compound & symmetry & method & result \\
\hline
Co$_{4}$Al$_{3}$Ga$_{5}$ & P$\bar{4}$3m, no. 215 & PET-OMat-S (machine-learned potential) & Voigt–Reuss–Hill shear modulus 36.47 GPa; Young's modulus (Voigt–Reuss–Hill average) 98.78 GPa; highest zone-center phonon frequency of the computed cell 288.3 1/cm; mixing energy relative to CoAl$_{2}$ and CoGa$_{2}$ in the Fm$\bar{3}$m structure -9.351 meV atom⁻¹; Poisson's ratio (Voigt–Reuss–Hill average) 0.354; longitudinal sound velocity v$_{l}$ (polycrystalline) 5.155 km s⁻¹ \\
CaMgF$_{4}$ & I4$_{1}$md, no. 109 & DFT (r2SCAN) & Voigt–Reuss–Hill shear modulus 24.76 GPa; Young's modulus (Voigt–Reuss–Hill average) 67.55 GPa; mixing energy relative to MgF$_{2}$ and CaF$_{2}$ in the P42/mnm structure 36.49 meV atom⁻¹; Poisson's ratio (Voigt–Reuss–Hill average) 0.364; longitudinal sound velocity v$_{l}$ (polycrystalline) 6.286 km s⁻¹; transverse wave speed c$_{T}$ in a polycrystalline solid 2.907 km s⁻¹ \\
Sr$_{2}$Ca$_{4}$SeTe$_{5}$ & C2/m, no. 12 & PET-MAD-S 1.6+D3(BJ) (machine-learned potential) & Voigt–Reuss–Hill shear modulus 25.82 GPa; Young's modulus (Voigt–Reuss–Hill average) 63.98 GPa; highest zone-center phonon frequency of the computed cell 214.6 1/cm; mixing energy relative to Sr$_{6}$SeTe$_{5}$ and Ca$_{6}$SeTe$_{5}$ in the C2/m structure 8.149 meV atom⁻¹; Poisson's ratio (Voigt–Reuss–Hill average) 0.239; longitudinal sound velocity v$_{l}$ (polycrystalline) 4.088 km s⁻¹ \\
Sc$_{2}$Ru$_{3}$In & Cmmm, no. 65 & PET-OMAD-S (machine-learned potential) & Voigt–Reuss–Hill shear modulus 63.18 GPa; Young's modulus (Voigt–Reuss–Hill average) 166.7 GPa; Poisson's ratio (Voigt–Reuss–Hill average) 0.319; longitudinal sound velocity v$_{l}$ (polycrystalline) 5.197 km s⁻¹; transverse wave speed c$_{T}$ in a polycrystalline solid 2.678 km s⁻¹; θ$_{D}$^el 354.6 K \\
Ba$_{2}$IrPdIn$_{4}$ & Amm2, no. 38 & PET-MAD-S 1.6 (machine-learned potential) & Voigt–Reuss–Hill shear modulus 20.63 GPa; Young's modulus (Voigt–Reuss–Hill average) 53.83 GPa; Poisson's ratio (Voigt–Reuss–Hill average) 0.304; longitudinal sound velocity v$_{l}$ (polycrystalline) 3.019 km s⁻¹; transverse wave speed c$_{T}$ in a polycrystalline solid 1.601 km s⁻¹; θ$_{D}$^el 178.4 K \\
SnPb5SeTeS4 & Pm, monoclinic & PET-OMat-S (machine-learned potential) & Voigt–Reuss–Hill shear modulus 16.95 GPa; Young's modulus (Voigt–Reuss–Hill average) 43.45 GPa; highest zone-center phonon frequency of the computed cell 208.6 1/cm; mixing energy relative to SnPb$_{5}$SeTe$_{5}$ and SnPb$_{5}$SeS$_{5}$ in the Pm structure 19.72 meV atom⁻¹; Poisson's ratio (Voigt–Reuss–Hill average) 0.281; longitudinal sound velocity v$_{l}$ (polycrystalline) 2.812 km s⁻¹ \\
Co$_{2}$AgCu$_{4}$ & R3m, no. 160 & PET-OMat-S (machine-learned potential) & Voigt–Reuss–Hill shear modulus 48.20 GPa; Young's modulus (Voigt–Reuss–Hill average) 129.9 GPa; c$_{11}$ 237.8 GPa; c$_{12}$ 119.7 GPa; c$_{13}$ 83.91 GPa; c$_{33}$ 232.9 GPa \\
Rh2NiAl4 & R-3m & SevenNet-l3i5 (machine-learned potential) & Voigt–Reuss–Hill shear modulus 38.53 GPa; Young's modulus (Voigt–Reuss–Hill average) 106.5 GPa; c$_{11}$ 215.1 GPa; c$_{12}$ 127.1 GPa; c$_{13}$ 116.1 GPa; c$_{33}$ 207.8 GPa \\